Simulation summary

Fr2EuCl4 in I4/mmm by r2SCAN+rVV10 → electron effective mass in the ab plane 0.39 m₀, electron effective mass along [001] 0.42 m₀
Ag₃Ga₃In in P6₃/mmc by r2SCAN → orbital-resolved DOS at E_F for Ag 4d (eV⁻¹ per Ag atom) 0.050, orbital-resolved DOS at E_F for In 5s (eV⁻¹ per In atom) 0.12, orbital-resolved DOS at E_F for In 5p (eV⁻¹ per In atom) 0.64, orbital-resolved DOS at E_F for Ga 4s (eV⁻¹ per Ga atom) 0.097, orbital-resolved DOS at E_F for Ga 4p (eV⁻¹ per Ga atom) 0.39
Be₂Br₈Pt in C2/m by r2SCAN+rVV10 → number of 5d electrons per platinum atom in filled states 8.4, centre of gravity of the occupied Pt 5d states with respect to the top of the valence band -3.59 eV, number of 4p electrons per bromine atom in filled states 5.2, centre of gravity of the occupied Br 4p states with respect to the top of the valence band -2.12 eV
AcGeRbSe₄ in P2₁/m by r2SCAN+rVV10 → energy above the convex hull 0.0 meV per atom, atomisation energy per atom 4.21 eV atom⁻¹, mass per unit volume 5.30 g/cm³, formation energy with SOC -1.415 eV atom⁻¹
Bi₂Sr₆Zn in P6̄2m by r2SCAN+rVV10 → plasma frequency 1.58 eV, root-mean-square Fermi velocity 2.66 ×10⁵ m/s, ρ·λ 64.4 ×10⁻¹⁶ Ω m², smallest principal plasma frequency 1.31 eV, highest plasma frequency ω_p in any direction 2.01 eV, ρ_0λ along the best axis 42.7 ×10⁻¹⁶ Ω m²
Co₂NiSc₄ in R3̄m by r2SCAN → plasma frequency 3.44 eV, root-mean-square Fermi velocity 3.74 ×10⁵ m/s, ρ·λ 16.3 ×10⁻¹⁶ Ω m², smallest principal plasma frequency 3.42 eV, highest plasma frequency ω_p in any direction 3.47 eV, ρ_0λ along the best axis 16.1 ×10⁻¹⁶ Ω m²
Fe₂IrW in I4̄m2, 193Ir Mössbauer spectrum by r2SCAN → isomer shift at Ir nuclei with respect to a metallic Ir absorber 1.21 mm/s
CeKP₂S₆ in P2₁/c by r2SCAN → net magnetization 0.047 T
C4H10CdCl4F6N2 in C2/c by r2SCAN+rVV10 → number of 2p electrons per carbon atom in filled states 2.1, centre of gravity of the occupied C 2p states with respect to the top of the valence band -6.40 eV, number of 3p electrons per chlorine atom in filled states 5.7, centre of gravity of the occupied Cl 3p states with respect to the top of the valence band -1.03 eV, number of 2p electrons per fluorine atom in filled states 5.3, centre of gravity of the occupied F 2p states with respect to the top of the valence band -5.50 eV
La4Au2N in I4/mmm by r2SCAN → volume 27.5 A^3/atom
uranyl bromide in Pnma by r2SCAN → volume 23.6 A^3/atom
Ca2MgIr4Ga3 in P-4m2 by r2SCAN → number of 5d electrons per iridium atom in filled states 8.4, occupied Ir 5d band centre relative to E_F -2.14 eV, number of 4s electrons per gallium atom in filled states 1.3, occupied Ga 4s band centre relative to E_F -6.90 eV, number of 4p electrons per gallium atom in filled states 2.4, occupied Ga 4p band centre relative to E_F -3.21 eV
AlPt₂Zn in I4/mmm by r2SCAN → real part of the dielectric function at 633 nm -5.0, imaginary dielectric function ε_2(633 nm) 9.1
TaRh4Pt7 in P-1 by r2SCAN → mean Ta Bader volume 11.4 Å3, mean Rh Bader volume 13.9 Å3, mean Pt Bader volume 16.0 Å3
Al₂Au₃Sr₃ in Cmcm by r2SCAN → ε_2 at 0.5 eV excluding the intraband (Drude) term 70, ε_2 at 0.75 eV excluding the intraband (Drude) term 41, ε_2 at 1 eV excluding the intraband (Drude) term 37, ε_2 at 1.25 eV excluding the intraband (Drude) term 28, ε_2 at 1.5 eV excluding the intraband (Drude) term 25, ε_2 at 2 eV excluding the intraband (Drude) term 14
Rh₆VZn in P4/mmm by r2SCAN → width of the hyperbolic frequency range 0.00 eV, mean imaginary part of the interband dielectric function from 800 to 2500 nm 78
ZrTi2NiPd3As4 in Pm by r2SCAN → absolute value of eQV_zz/h at the nickel nucleus 5.91 MHz, highest NQR transition frequency for Ni 3.41 MHz
Al₂La₃Ni₇ in R3̄m by r2SCAN → width of the hyperbolic frequency range 0.00 eV, mean imaginary part of the interband dielectric function from 800 to 2500 nm 49
C₇H₆ClN₅Zn in Cc by r2SCAN+rVV10 shifted to the HSE06 gap → direct absorption edge (α = 1 μm⁻¹) 4.56 eV, calculated absorption onset relative to the band gap 0.00 eV, direct absorption edge (α = 10 μm⁻¹) 4.98 eV, direct-transition absorption coefficient α(589 nm) 0.00 per μm, limiting efficiency of a 0.5-micrometre-thick solar cell based on the direct absorption spectrum 0.0 %
AlAu₃Zn₂ in Cmmm by r2SCAN → mean Au Bader volume 21.6 Å3, mean Zn Bader volume 11.4 Å3, mean Al Bader volume 6.6 Å3
Cl₆CsV₂ in C2/m by r2SCAN+U+rVV10 → volume 29.8 A^3/atom
Al₃Mg₂Ru in P6₃/mmc by r2SCAN → principal EFG component V_zz at the Mg site 0.66 ×10²¹ V/m², η of the EFG at Mg 0.00, absolute value of eQV_zz/h at the magnesium nucleus 3.19 MHz, highest NQR transition frequency for Mg 0.956 MHz, principal EFG component V_zz at the Ru site -1.42 ×10²¹ V/m², η of the EFG at Ru 0.00
C10H6N2O4 in P-1 by r2SCAN+rVV10 → elastic modulus c44 7.6 GPa, elastic modulus c55 6.1 GPa, elastic modulus c66 10.4 GPa, elastic modulus c14 2.5 GPa, elastic modulus c15 -0.5 GPa, elastic modulus c16 0.3 GPa
ClErO₃Se in Pnma by r2SCAN → electron effective mass m* 3.80 m₀
Mg2Cu2Zn in Immm by r2SCAN → resistivity × MFP, worst axis 13.9 ×10⁻¹⁶ Ω m²
W₃Zr₄ in P6/mmm by r2SCAN → heat of formation 0.03 eV atom⁻¹
Mg6ZrBi in Amm2 by r2SCAN → DOS at E_F 0.34 per eV per atom
BaCu₂In in P6₃/mmc by r2SCAN → average net Bader charge per Ba atom 1.20 e, average net Bader charge per Cu atom -0.45 e, average net Bader charge per In atom -0.31 e
IrPtTiZn in I4̄m2 by r2SCAN → R(450 nm) 54 %, R(550 nm) 53 %, R(633 nm) 53 %, R(650 nm) 53 %
Au₁₀CaLa in Pmmm by r2SCAN → number of 5d electrons per lanthanum atom in filled states 2.1, occupied La 5d band centre relative to E_F -3.30 eV, number of 4f electrons per lanthanum atom in filled states 0.2, occupied La 4f band centre relative to E_F -2.76 eV, number of 5d electrons per gold atom in filled states 9.7, occupied Au 5d band centre relative to E_F -4.71 eV
Cr₂K₂MnTe₆ in C2/m by r2SCAN+rVV10 → resistivity × MFP, worst axis 364 ×10⁻¹⁶ Ω m², transport spin polarization P_t 99 %
C₄W₉ in R32 by r2SCAN → DOS at E_F 0.39 per eV per atom